At the PBEsol+SOC level, Mn3Ir (1 1 1) in Pm-3m, No. 221 (4.1-Å-thick slab) (remark: doubtful: the cells may be in different spin or electronic states, so their differences needn't come from the stated change) shows a largest local spin magnetic moment μ_spin of 0.000 Bohr magnetons.

According to rev-vdW-DF2, the neutral hafnium vacancy (VHf) (11-fold site) in Hf5Sb3 in Fmmm, No. 69 (periodic cell with 32 atoms) has a DOS near EF (about ±0.4 eV) of 0.573 states/eV per atom.

At the r²SCAN level, Pb3Sn2S3Se2 in Cm, No. 8 shows a unit cell dimension a of 7.338 Å, a b of 4.237 Å and a lattice parameter c of 17.48 Å.

According to r2SCAN+SOC, nitrogen-site arsenic (AsN) (site 2 of 5) in Hf3ZrTiN5 in R3m, No. 160 (sublattice concentration 1/20) (remark: doubtful: it includes the strain energy of another functional's geometry) has a substitution energy E_sub of 5.3 eV.

At the HSE level, the (010) surface of Cd4HgSe2Te3 in R3m (6.7 Å film) shows an avg. NN distance rNN of 2.687 Å, a film thickness (nucleus to nucleus) of 5.086 Å and a closest atom–atom distance of 2.588 Å.

At the vdW-DF-cx level, ScZrRuFe (1 1 0) in F-43m, No. 216 (11.1-Å-thick slab) shows a net magnetic moment μ of 0.2 μB/atom.

According to GGA-PBEsol, the (10-10) surface of Fe5Si in P-3m1 (13.6 Å film) has an E_vac − EF of 4.4 eV.

According to r²SCAN, tellurium-site arsenic (As_Te) in Cu3VS3Te in R3m, No. 160 (sublattice concentration 1/4) has a computed maximum bandgap in the neighbourhood of the Fermi energy of 0.815 eV and a computed HOMO-LUMO gap of 0.000 eV.

At the HSE level, Co2NiPt2 in Amm2, No. 38 shows a computed E_gap of 0.0 eV.

At the GGA-PBEsol level, FeZn2 (1 1 0) in I4/mmm, No. 139 (7.3-Å-thick slab) shows a surface energy per unit area of 1.6 J/m^2.

According to r²SCAN, a sheet of NbWSSe3 in Pmn21 (1 layer) has a computed E_gap of 0.0 eV.

According to HSE, the (110) surface of ScPdAuZn in F-43m (13.5 Å film) has an E_vac − EF of 4.0 eV.

According to PET-OMat-S (machine-learned potential), silicon-site iridium (IrSi) in Mg2SiO4 (dimagnesium silicate) in Fd-3m, No. 227 (sublattice concentration 1/4) has a substitution energy E_sub of 9.3 eV.

At the HSE level, CdHg2STe2 (1 0 0) in Imm2, No. 44 (11.2-Å-thick slab) shows an electron affinity χ of 4.4 eV.

At the GGA-PBEsol level, LiNb2O4 in Pnnm, No. 58 shows a unit cell dimension a of 5.073 Å, a b of 10.45 Å and a lattice parameter c of 2.923 Å.

At the GGA-PBEsol level, ordered Cd0.6Zn0.4Te in Cm, No. 8 shows a directional harmonic mean hole mass ⟨1/mh*⟩⁻¹ of 0.165 m_e, a polycrystalline shear modulus in the Voigt-Reuss-Hill approximation of 17.34 GPa, an E_VRH of 46.03 GPa, a VRH Poisson's ratio of 0.327 and a polycrystalline longitudinal sound velocity of 3.403 km s⁻¹.

At the GGA-PBEsol level, ScMnPt2 in I4/mmm, No. 139 shows a formation energy from the elements of -0.8 eV atom⁻¹.

At the HSE level, the (110) surface of PdCrO4 in I41md (4.5 Å film) shows a computed direct band gap of 2.257 eV and a largest local spin magnetic moment μ_spin of 0.000 Bohr magnetons.

According to GGA-PBEsol, FeCo3 (10-10) in P-3m1, No. 164 (6.4-Å-thick slab) has an E_vac − EF of 4.8 eV.

At the HSE level, stannite Cu2CdSiTe4 in I-42m shows a computed maximum bandgap in the neighbourhood of the Fermi energy of 1.322 eV and a computed HOMO-LUMO gap of 1.322 eV.

At the HSE level, the (10-10) surface of MgZnSSe in P63mc (6.9 Å film) shows a surface energy per unit area of 0.5 J/m^2.

At the HISS level, Y3RhPd2InSn2 (1 1 0) in Amm2, No. 38 (7.1-Å-thick slab) (remark: doubtful: it includes the strain energy of another functional's geometry) shows a surface energy per unit area of 1.4 J/m^2.

According to HSE, Ba2Au (1 0 0) in I4/mcm, No. 140 (7.8-Å-thick slab) has a DOS near EF (about ±0.2 eV) of 0.668 states/eV per atom.

According to r²SCAN, Ba2Mg4Sn3Ge in P-4m2, No. 115 has a DOS near EF (about ±0.4 eV) of 0.272 states/eV per atom.

According to r²SCAN, a (001)-oriented film of Hf4VC5 (thickness ≈ 11 Å, indexed as {100} in the underlying cubic cell) (remark: doubtful) has a DOS near EF (about ±0.2 eV) of 0.255 states/eV per atom.

At the GGA-PBEsol level, Au6Cu5In (0 0 1) in P2/m, No. 10 (19.9-Å-thick slab) shows an E_vac − EF of 5.1 eV.

At the r²SCAN level, Hf4AuZnC2 (11-20) in P-6m2, No. 187 (4.9-Å-thick slab) shows an avg. NN distance rNN of 2.307 Å, a film thickness (nucleus to nucleus) of 3.744 Å and a closest atom–atom distance of 2.121 Å.

According to r²SCAN, silicon-site bismuth (BiSi) in Zn2SnSiN4 in Pmn2_1, No. 31 (sublattice concentration 1/4) has a unit cell dimension a of 6.497 Å, a b of 5.699 Å, a lattice parameter c of 5.339 Å, an average distance from the dopant site to its 4 nearest neighbors of 2.185 Å and a relative variation of the volume per atom of 5.349 %.

According to SOGGA, TaMo5 in C2/m, No. 12 has a DOS near EF (about ±0.4 eV) of 0.539 states/eV per atom.

According to PET-OMat-S (machine-learned potential), CoPt3Al4 in R3, No. 146 has a formation energy from the elements of -0.9 eV atom⁻¹.

At the optPBE-vdW level, ZrPt7Si2 in I4/mmm, No. 139 shows a DOS near EF (about ±0.2 eV) of 0.222 states/eV per atom.

At the r²SCAN level, ordered In0.5Al0.5Sb (1 0 0) in P-4m2, No. 115 (15.7-Å-thick slab) shows an electron affinity χ of 4.0 eV.